{"compound": "tetragonal tantalum nickel platinum telluride (Ta₅Ni₂₁Pt₅Te₁₀)", "space_group": "I4", "method": "r2SCAN meta-GGA", "energy of formation [eV per atom]": -0.33}
{"compound": "HgNiF6", "space_group": "R-3", "method": "r2SCAN+rVV10", "energy of formation [eV per atom]": -1.73}
{"compound": "bixbyite-type Ta₂N₃", "method": "r2SCAN meta-GGA", "energy of formation [eV per atom]": -1.17}
{"compound": "tetragonal radium tungsten sulfide (RaWS₄)", "space_group": "P4/nbm", "method": "r2SCAN meta-GGA", "density [g/cm³]": 4.44, "energy above competing phases [meV/atom]": 55, "cohesive energy [eV/atom]": 4.75}
{"compound": "monoclinic barium thorium zirconium oxide (Ba₂ThZrO₆)", "space_group": "P2₁/c", "method": "r2SCAN meta-GGA", "static permittivity": 30.7}
{"compound": "Ti5Ga2", "space_group": "P21/m", "system": "(21-3) surface", "method": "GGA-PBEsol", "surface energy [J/m²]": 2.00}
{"compound": "orthorhombic Gd₂W₃O₁₂ (gadolinium tungstate)", "space_group": "Pbcn", "method": "r2SCAN meta-GGA", "density [g/cm³]": 4.73, "energy above competing phases [meV/atom]": 32, "cohesive energy [eV/atom]": 6.69, "experiment": "Gd2W3O12 (C2/c): density 7470 kg/m³"}
{"compound": "rhombohedral nickel platinum hydride (Ni₂Pt₂H)", "space_group": "R3̄m", "method": "r2SCAN meta-GGA", "bulk modulus [GPa]": 238}